Crystal; Symmetry; Case; Functional; Remark; Result
B2 C2 Y1; P4/mbm; -; r2SCAN; -; ΔH_f -0.54 eV atom⁻¹
Ag3 Al1; P6₃/mmc; -; r2SCAN; -; magnetic moment 0.00 μB/atom
As6 Ca5 Ga2; Pbam; -; r2SCAN+rVV10; -; bulk elastic modulus 56 GPa
Li4Co3Fe3Sb2O16; P1; -; r2SCAN+rVV10, calibrated; -; ¹²¹Sb Mössbauer isomer shift 7.44 mm/s
beta-chromium orthophosphate; -; -; Boltzmann equation in r2SCAN+U; without scattering by spins; "lattice thermal conductivity anisotropy κ_max/κ_min at room temperature (r2SCAN+U) 1.38; smallest principal value of the r2SCAN+U lattice thermal conductivity tensor at room temperature 29.49 W m-1 K-1; average lattice thermal conductivity at room temperature from the Boltzmann transport equation with r2SCAN+U 33.36 W m-1 K-1"
Hg1 Mg2 Se5 Zn2; I4̄m2; -; HSE06; -; computed direct gap E_g^dir 1.92 eV
Cd1 Mg2 O3; I4/mmm; -; HSE06; -; computed band gap 2.76 eV
L10 PdZn; -; -; phonons alone in r2SCAN, at 300 K; -; mean free path of conduction electrons at room temperature with the r2SCAN meta-GGA 30.9 nm
Ca₂UO₅ (dicalcium uranate); C2/c; -; r2SCAN; -; cell volume per atom 15.2 Å^3/atom
NaSmTe2; R-3m; -; HSE06; 4f levels left out; computed direct gap E_g^dir 2.86 eV
NaSrHfTaO6; Pc; -; r2SCAN; -; "modulus of elasticity in shear 94 GPa; Young's modulus of elasticity 233 GPa"
hexagonal Na3P; P63/mmc; -; r2SCAN; -; "modulus of elasticity in shear 17 GPa; Young's modulus of elasticity 42 GPa"
CdZn2S3; Cmc21; -; r2SCANh; -; magnetic moment 0.00 μB/atom
Ga2 O7 Ti2; P1̄; -; r2SCAN; -; "mass density 5.16 g cm⁻³; formation energy with respect to competing phases 23 meV/atom; energy of cohesion 5.92 eV atom⁻¹"
La1 Mn1 N1 P1; P4/nmm; -; r2SCAN; -; "modulus of elasticity in shear 26 GPa; Young's modulus of elasticity 66 GPa"
S1 Sb2 Se2; R3̄m; non-spin-polarized; HSE06+D3; -; cell volume per atom 24.8 Å^3/atom